Computed values

Task: estimate the r2SCAN result for GaSi31O64 in C2 (remark: the magnetic order is undecided).
Answer: maximum magnetic moment on an individual atom 0.15 μ_B, saturation magnetisation μ_0M_s 0.01 T and energy change from FM to the most stable non-FM ordering 23 meV per magnetic atom